Calculated properties

| Formula | Symmetry | System | Method | Remark | Result |
|---|---|---|---|---|---|
| cubic strontium titanate | Pm-3m, cubic | Sr-site Ru (RuSr) | DD-RSH-CAM | a charge may not be stable; a further charge may be stable | minimum stable charge state -2 e |
| amorphous In-Ga oxide (In:Ga = 2:1) | - | Ga atom (bonded to 5 O; 3.67 Å from the defect) at an O vacancy holding two H (charge 0; as two H on metals; the missing O was bonded to 3 In and 1 Ga; nearest metals Ga at 1.9 Å, In at 2.2 Å, In at 2.3 Å, In at 2.5 Å and In at 3.4 Å) | HSE06 on r2SCAN geometries | such values missed their lab check; a learned potential made the glass | ⁷¹Ga quadrupole coupling C_Q (eQV_zz/h) 24.5 MHz |